Task: estimate the transition-state theory on PBEsol result for a single niobium adatom at a close-packed step of Rh(100) (remark: the same calculation in r2SCAN+rVV10 missed its lab check on barriers).
Answer: terrace hopping rate per path at 25 °C 1.3e-07 s⁻¹, terrace hopping rate per path at 100 °C 0.00099 s⁻¹, terrace hopping rate per path at 250 °C 26 s⁻¹ and terrace hopping rate per path at 400 °C 7100 s⁻¹

Task: estimate the transition-state theory on RPBE with PBEsol's prefactor result for a single Mo adatom at an A step (with a square microfacet) of Pd(111) (remark: the same calculation in r2SCAN+rVV10 missed its lab check on barriers; the adatom is metastable, as it's lower once it enters or rearranges the surface; functionals disagree on its spin; the slab's magnetism may be an artefact; the prefactor is assumed, and may be tenfold off; only a scale, as the barrier is under 3 kT).
Answer: terrace hopping rate per path at 100 °C 3.9e+11 s⁻¹, terrace hopping rate per path at 250 °C 7.8e+11 s⁻¹ and terrace hopping rate per path at 400 °C 1.1e+12 s⁻¹